Simulation summary

NaY₂AgSe₄ (space group P2/m) by PBEsol → elastic Debye temperature 234.9 K
Ba₂MoO₄ (space group I4/mmm) by HSE06 → density of states within about 0.2 eV of the Fermi level 0.236 states/eV per atom
K₂Na₂SiCN₄ (space group Cm) by PBEsol → mean electron effective mass 0.61 m_e
Al4As2PSb (space group I-4) by PBEsol → hole mass (harmonic mean over directions) 0.247 m_e, shear modulus (Hill average) 37.61 GPa, Young's modulus (Hill average) 95.67 GPa, elastic constant C11 104.4 GPa, elastic constant C12 52.65 GPa
CaMgYZn (space group P4mm) by PET-OMat-S (machine-learned potential) (remark: doubtful: it relaxed to a cell whose proportions differ from the given one's by over 8%) → elastic constant C44 29.80 GPa, Poisson's ratio (Hill average) 0.255, longitudinal speed of sound in a polycrystal 4.287 km/s, transverse speed of sound in a polycrystal 2.458 km/s, elastic Debye temperature 272.7 K
Nb₃Mo₃CuAl (space group Pmm2) by PET-OMat-S (machine-learned potential) → volume 16 Å³/atom
scheelite-type rubidium pertechnetate by PET-OMAD-S (machine-learned potential) (remark: without LO-TO splitting) → highest zone-center phonon frequency 923 cm-1
CsLaS₂O₈ (space group P3̄m1) by HSE06 → calculated band gap 6.8 eV
ordered ZnS₀.₅Te₀.₅ (space group P4̄m2), +0.8% uniaxial strain along [001] by GLLB-SC → calculated band gap 1.8 eV; vs observed: unstrained ZnS0.5Te0.5 (alloy): band gap 2.36 eV
PbGe (space group P3m1) by LDA → density of states within about 0.2 eV of the Fermi level 0.195 states/eV per atom
Sn₂GeSSe₅ (space group P3m1) by rVV10 → volume 25 Å³/atom
Cu₂CdSiS₂Se₂ (space group Fmm2) by DSH → calculated band gap 2.4 eV
AsF3 (space group Pna21) by PBEsol+D3 → calculated band gap 4.6 eV
magnesium orthogermanate (space group Imma), on the lattice of Mg2SiO4 by HSE06 → calculated smallest direct gap 5.364 eV; vs observed: Mg2GeO4 (spinel, Fd-3m): optical gap 5.1 eV (film, spectroscopic ellipsometry)
cubic Na3Sb (space group Fm-3m), +0.75% biaxial strain in the (001) plane by PBEsol on HSE06 bands + spin-orbit coupling → electron mobility at 300 K (mean over directions) 780.9 cm²/(V s), electron mobility at 300 K (in the strained plane, on average) 776.8 cm²/(V s), electron mobility at 300 K (normal to the strained plane) 789.0 cm²/(V s), hole mobility at 300 K (mean over directions) 22.83 cm²/(V s), hole mobility at 300 K (in the strained plane, on average) 22.78 cm²/(V s), hole mobility at 300 K (normal to the strained plane) 22.91 cm²/(V s)
pseudowollastonite-type strontium metasilicate, +1.6% biaxial strain in the (100) plane by r2SCAN → lowest optical phonon at the zone centre (negative if imaginary) 84.89 cm⁻¹